crystal & case & functional & remark & initial-state O 1s core-level shift (CLS) from the mean O binding energy in the defect-free film [eV] & O 1s binding energy shift in the initial-state approximation, relative to the same atom without the defect [eV] \\
\hline
InGaZnO4 with an amorphous structure & O atom (bonded to 1 In, 1 Ga and 2 Zn; 3.27 Å from the defect) at an O vacancy holding one H (charge -1; as H on metal; the missing O was bonded to 2 Ga and 2 Zn; nearest metals Zn at 2.0 Å, Ga at 2.0 Å, Zn at 2.0 Å, Ga at 2.4 Å and Zn at 3.3 Å) & r2SCAN & not checked against measurements; a learned potential made the glass; metals trap two of the electrons, and in HSE06 such forms are almost never as stable as charge +1; without the cell's charged background, about 0.2 eV higher per unit of positive charge; with the core hole its sign may differ & 0.33 & -0.25 \\